Task: estimate the r2SCAN-L result for hexagonal LaRh6Ge3As (space group P-6m2).
Answer: density of states within about 0.4 eV of the Fermi level 0.409 states/eV per atom

Q: What does LDA give for neutral Al on the W site in cubic WCrFeAl (space group F-43m) (32-atom simulation cell, with respect to the elemental phases) (remark: doubtful: it includes the strain energy of another functional's geometry)?
A: The formation energy is -0.13 eV.

Q: What does HSE06 give for Y2Rh3PdIn2 (space group P3m1)?
A: The density of states within about 0.4 eV of the Fermi level is 0.445 states/eV per atom.

Task: estimate the MS-PBEl result for a neutral Mo vacancy in Mo6PtGa (space group Pm-3) (32-atom cell, from the pure elements) (remark: doubtful: it includes the strain energy of another functional's geometry).
Answer: formation energy 2.99 eV

Q: What does HSE06 give for orthorhombic HfO2 (0 0 1) (space group Pbcn) (10.4 Å thick)?
A: The electron affinity is 2.44 eV.
Experiment gives HfO2 (phase not stated) an electron affinity of 2.7 eV.

Task: estimate the r2SCAN+D3(BJ)-ATM result for Cu replacing Zn in β-NaFeO2-type ZnGeN2 (sublattice concentration 1/8).
Answer: net spin moment of the cell 1 μB and largest spin moment on one atom 0.559 μB

Q: What does r²SCAN give for triclinic CdBiAsO5 (space group P-1)?
A: The formation energy is -1.46 eV/atom.

Q: What does PBEsol give for hexagonal Zr6ZnSb2 (space group P-62m)?
A: The elastic constant C33 is 166.1 GPa, the elastic constant C44 is 76.32 GPa, the Poisson's ratio (Hill average) is 0.271, the longitudinal speed of sound in a polycrystal is 5.274 km/s, the transverse speed of sound in a polycrystal is 2.955 km/s and the elastic Debye temperature is 353.5 K.

Q: What does r2SCAN+SOC give for neutral Te on the S site in orthorhombic SrLaAgS2Te (space group Cmcm) (36-atom simulation cell, with respect to the elemental phases) (remark: doubtful: it includes the strain energy of another functional's geometry)?
A: The formation energy is 0.86 eV.

Q: What does PBEsol give for the (101) surface of Ti5AlSb2 (space group I4/mcm) (9.2 Å film)?
A: The density of states within about 0.2 eV of the Fermi level is 1.241 states/eV per atom.

Task: estimate the PBEsol result for monoclinic ZrAg5 (space group C2/m).
Answer: bulk modulus 119 GPa

Q: What does PBEsol give for orthorhombic Pt5Ag3 (space group Cmmm)?
A: The bulk modulus is 214 GPa.

Task: estimate the r²SCAN result for In substituting for Rh in VRh (space group P4/mmm) (1 in 16).
Answer: density of states within about 0.4 eV of the Fermi level 0.932 states/eV per atom

Task: estimate the WC result for tetragonal Ta3Au2 (0 0 1) (space group I4/mmm) (7.6 Å thick).
Answer: density of states within about 0.2 eV of the Fermi level 0.994 states/eV per atom

Task: estimate the HSE06 result for orthorhombic CsKAgSb (1 1 0) (space group Ama2) (10.2 Å thick).
Answer: theoretical band gap 1.03 eV

Q: What does MACE-MPA-0 (machine-learned potential) give for orthorhombic Ca2Ni2GaC (space group Immm)?
A: The shear modulus (Hill average) is 28.05 GPa, the Young's modulus (Hill average) is 73.15 GPa, the Poisson's ratio (Hill average) is 0.304, the longitudinal speed of sound in a polycrystal is 4.853 km/s, the transverse speed of sound in a polycrystal is 2.575 km/s and the elastic Debye temperature is 325.3 K.